Calculated properties

| Compound | Space group | System | Theory | Remark | Result |
|---|---|---|---|---|---|
| encounter complex in the gas-phase silyl-transfer reaction between MoI<sub>4</sub> and SiH<sub>2</sub>Cl<sub>2</sub> yielding Mo(SiHCl<sub>2</sub>)I<sub>3</sub> and HI | - | triplet | ωB97X-D3(BJ) | - | entropy at 298 K and 1 bar relative to the separated reactants -135.9 J/(mol K); total Hirshfeld charge on the first reactant's atoms 0.02 e; net spin population on the first reactant's atoms 1.99 |
| gas-phase protolysis Ru(Me-amd)2(CO)2 + HCl → Ru(Me-amd)Cl(CO)2 + HMe-amd | - | HMe-amd: N,N'-dimethylacetamidine, Me-amd: N,N'-dimethylacetamidinate | r2SCAN-D4 on a saddle from the learned potential OrbMol-v2 | not checked against measurements; DFT didn't confirm this saddle | transition-state electronic energy relative to the separated reactants (singlet path, step 1 of 2) -5.5 kJ/mol |
| van der Waals stack of 3 WS<sub>2</sub> monolayers in an AbA–BaB–AbA arrangement | - | sites lettered from the bottom, anions in capitals | rev-vdW-DF2 | not checked against measurements; this method probably binds layers somewhat too strongly | interlayer binding energy (per interface) 22.77 meV/Å² |
| monoclinic ZrO2 | P21/c | Ir on Zr's site, charge -2, spin 1/2, about C1 symmetry, nucleus: Zr with 7 O at 2.05 to 2.34 Å, 3.63 Å from the atom with the most spin | HSE06 | this charge is never the stable one | net spin on the atom (in its Voronoi cell) 0.007 electrons; net s spin on the atom (in its PAW sphere) 0.002 electrons; net p spin on the atom (in its PAW sphere) 0.001 electrons; net d spin on the atom (in its PAW sphere) 0.006 electrons |
| bare Ir(111) surface | - | N atom (bonded to C and W) of intact adsorbed W(NtBu)2(NMe2)2, coverage 0.63 per nm² | r2SCAN ΔSCF on r2SCAN+rVV10 geometries | its lab check passed, but had no case like this; a charge-transfer final state, so the main line may lie higher | core-level N 1s binding energy (from the Fermi level, calibrated to one measured line) 396.63 eV |
| monoclinic hafnium(IV) oxide | - | sulfur atom occupying an oxygen lattice site complexed with a strontium atom occupying a hafnium lattice site (S<sub>O</sub>–Sr<sub>Hf</sub>), charge 0, on the O site with 3 Hf at 2.04 to 2.14 Å | r²SCAN | such values missed their lab check | initial-state O 1s binding-energy shift from the perfect crystal (one atom 2.4 Å from the defect's centre) -0.22 eV; initial-state O 1s binding-energy shift from the perfect crystal (one atom 2.5 Å from the defect's centre) -0.57 eV; initial-state O 1s binding-energy shift from the perfect crystal (one atom 2.7 Å from the defect's centre) -0.53 eV; initial-state O 1s binding-energy shift from the perfect crystal (one atom 2.8 Å from the defect's centre) -0.55 eV; initial-state O 1s binding-energy shift from the perfect crystal (one atom 2.9 Å from the defect's centre) 2.38 eV; initial-state O 1s binding-energy shift from the perfect crystal (one atom 3.2 Å from the defect's centre, the 3rd highest in value of 3 sorts there) 0.06 eV |
| isolated W adatom on Cu(100) with 25% Ti in the top layer | - | - | r2SCAN+rVV10 | not checked against measurements; the adatom is metastable, as it's lower once it enters or rearranges the surface; it may sink or react before it hops; the added element's arrangement is assumed | hopping diffusion barrier in the easiest direction 0.612 eV |
| dissociation step *RhCl(CO) → *RhCl + *CO on O/Rh(211) with 15.0 O atoms per nm² already on the surface | - | 1.07 nm² cell | harmonic transition-state theory on rev-vdW-DF2 | this method missed its lab check on clean surfaces' barriers; the surface itself rearranges; the layer rearranges into a higher form than its reference, and a lower one may exist; an adsorbed state may be short-lived; the search may have missed a lower arrangement of the layer | log10 of the backward rate constant in s⁻¹ (300 °C, per site at unit coverages) 0.0 |
| I-covered Au(100) at a coverage of 3.0 I atoms/nm², starting from the clean surface | - | 1.34 nm² cell | r2SCAN+rVV10 | - | number of broken back bonds in the cell 0 |
| amorphous Ga-Zn-O with Ga:Zn = 2:1 | - | O atom (bonded to 3 Ga; 3.52 Å from the defect) at an O vacancy (charge +2; the missing O was bonded to 2 Ga and 1 Zn; nearest metals Ga at 1.9 Å, Ga at 2.1 Å, Zn at 2.5 Å, Ga at 3.4 Å and Ga at 3.5 Å) | HSE06 on r2SCAN geometries | such values missed their lab check; a learned potential made the glass | quadrupole coupling C_Q of ¹⁷O 5.43 MHz |
| wurtzite aluminium nitride | - | carbon atom occupying a nitrogen lattice site complexed with a carbon atom occupying a nitrogen lattice site (C<sub>N</sub>–C<sub>N</sub>), charge +1, spin 1/2, about Cs symmetry, nucleus: Al with 2 N at 1.82 Å and 2 C at 1.87 to 1.97 Å, 1.87 Å from the atom with the most spin | r2SCAN on HSE06 geometries | this charge is never the stable one | quadrupole coupling eQVzz/h of ²⁷Al 15.7 MHz; net spin on the atom (in its Voronoi cell) -0.003 electrons |
| bare Co(0001) surface | - | surface Co atom (bonded to 9 Co, and to Ge of the adsorbate; level with the adsorbate-free surface's top heavy atom; one of 2 alike) beside reacted GeCl4 (split into Ge (on Co) and 4 × Cl (on Co)), coverage 1.19 per nm² | RPBE ΔSCF on r2SCAN+rVV10 geometries | its lab check passed, but had no case like this; other products may be lower; about the mean of a spin-split line | core-level Co 2p3/2 binding-energy shift (relative to the substrate's own line) -0.11 eV |